Calculated properties

Within PBE, RhCuAl<sub>2</sub> (space group P4mm) (+1% biaxial strain in the (001) plane) is found to have a near-Fermi-level density of states (DOS, window half-width ≈ 0.2 eV) of 0.451 states/eV per atom, an avg. Fermi velocity v<sub>F</sub> of 4.794 10⁵ m/s and a total energy per atom referenced to zero strain of 1.431 meV/atom. Within PBE0@PBE, Ge<sub>2</sub>SiN<sub>4</sub> (space group R3m) (+1.5% biaxial strain in the (0001) plane) is found to have a computed E<sub>g</sub> (direct) of 3.708 eV. ScHf<sub>2</sub>TaO<sub>8</sub> (space group I-4) was studied in r²SCAN, where its reciprocal of the direction-averaged inverse hole effective mass equals 1.754 m₀. InAlAsSb (space group Pmm2) was studied in PBE, where its cell volume per atom equals 29.7 Å³/atom. Within LDA, beta-Sn<sub>3</sub>N<sub>4</sub> is found to have a formation enthalpy of -0.01 eV atom⁻¹. Within optB88-vdW, MoSeTe (space group P-6m2) (+2% biaxial strain in the (0001) plane) is found to have a computed E<sub>g</sub> (direct) of 0.368 eV. Within r²SCAN, rhombohedral BaTiO3 (space group R3m) (remark: doubtful: it includes the strain energy of another functional's geometry) is found to have a structural energy difference relative to the Pm-3m form of -7.83 meV/atom. cubic LaTiO3 (space group Pm-3m) was studied in AM05 (remark: doubtful: it includes the strain energy of another functional's geometry), where its formation enthalpy equals -3.40 eV atom⁻¹. Within RPBE, otavite (CdCO<sub>3</sub>) (space group R-3c) (+4.5% biaxial strain in the (0001) plane, other dimensions held) is found to have a reciprocal of the direction-averaged inverse hole effective mass of 2.323 m₀, a total energy per atom referenced to zero strain of 30.08 meV/atom and a mean in-plane stress σ<sub>∥</sub> (positive = tensile) of 7.652 GPa. Within PBE, CdZnGeO4 (space group Pmma) is found to have a Debye temperature derived from elastic moduli of 433.8 K. Sr<sub>3</sub>Zr<sub>2</sub>TiO<sub>9</sub> (space group Cmmm) (+2.25% shear strain between [010] and [100]) was studied in PBE0+D3(BJ)-ATM, where its computed E<sub>g</sub> (direct) equals 5.223 eV. Pt<sub>3</sub>Cd<sub>3</sub>Pb<sub>2</sub> (space group Pmm2) was studied in PBE (remark: doubtful), where its near-Fermi-level density of states (DOS, window half-width ≈ 0.2 eV) equals 0.384 states/eV per atom. Within PBE, Ag<sub>2</sub>AlGaSe<sub>4</sub> (space group I-42m) is found to have a computed electronic band gap of 0.19 eV. CsRb<sub>5</sub>Au<sub>2</sub>Ge<sub>8</sub> (space group Pmm2) (-2.4% biaxial strain in the (001) plane) was studied in PBE0@PBE (remark: doubtful: the step to a band edge, which was taken from another method's bands, may not hold here), where its computed E<sub>g</sub> (direct) equals 2.097 eV. Within PBEsol, Zr3Hf2O10 (space group C2/m) (remark: doubtful) is found to have a reciprocal of the direction-averaged inverse hole effective mass of 0.704 m₀. Within PET-OMat-S (machine-learned potential), TaAl2 (space group Cmmm) is found to have an incompressibility of 132 GPa.